Simulation summary

Crystal  Space group  System  Theory  Remark  Theoretical band gap [eV]
orthorhombic Ba3MoN4  Pbca, No. 61  -  B3LYP  -  3.2
triclinic Cs2Li2GeO4  P-1, No. 2  -  HSE06  -  5.3
monoclinic Hg2Cd2ZnTe5  C2, No. 5  start: r²SCAN  GW (G0W0@r²SCAN)  -  1.1
orthorhombic BaLa2O4  Pnma, No. 62  -  G0W0 with spin-orbit coupling  -  5.0
rhombohedral BaSrNI  R-3m, No. 166  -  r²SCAN+rVV10  -  1.7
tetragonal FeCuZn  P4/nmm, No. 129  -  r2SCAN  -  0.0
orthorhombic BaLa3MgAlO8  Amm2, No. 38  -  an optimally tuned hybrid with spin-orbit coupling  -  4.6
MgGa2SnN4  I-42m  -  DD-r²SCANH with spin-orbit coupling  -  2.8
tetragonal ErPbH  P4/nmm, No. 129  -  HSE06  4f levels left out  0.0
thortveitite-type cadmium pyroarsenate  -  -  r2SCAN  -  2.5
CoRh2  Cm  -  r2SCAN  -  0.0
tetragonal LiFeP  P4/nmm, No. 129  -  r2SCAN  -  0.0